Calculated properties

| Compound | Symmetry | Case | Theory | Computed band gap Eg [eV] |
|---|---|---|---|---|
| Ba₂Pb₄HfO₈ | I4/mmm, tetragonal | - | HSE06 | 1.80 |
| (010)-oriented YInSe₃ surface | P2₁/m, monoclinic | film thickness 8.3 Å | r²SCAN | 1.82 |